Simulation summary

Ru at the Σ9 (114)[1-10] symmetric tilt grain boundary in bcc Mo, one solute atom per 0.84 nm² by r²SCAN (remark: not checked against measurements) => free surface segregation energy E_seg (bulk Mo substitutional reference, most stable site on either fracture surface, exothermic negative) -1.00 eV